Simulation summary

* NaGeVO5 in #15: r2SCAN meta-GGA net spin moment 0.00 μ_B/atom
* La3Ac3Sb2Se6 in #146: r2SCAN+rVV10 net spin moment 0.00 μ_B/atom
* Cs3CuOTe in P21/m: r2SCAN meta-GGA net spin moment 0.00 μ_B/atom
* CsFe2N2 in #139: r2SCAN meta-GGA net spin moment 0.00 μ_B/atom